Computed values

Within ωB97X-D3(BJ), gaseous Hf(NMe2)3(OMe)⁺ (doublet, cation of: tris(dimethylamido)(methoxo)hafnium) is found to have a largest N–Hf–O bond angle of 118 deg.